Computed values

[MACE-MPA-0 (machine-learned potential)] Pd3Pb2S2 in R-3m, neutral Pd vacancy, 28-atom cell, from the pure elements: formation energy = 0.62 eV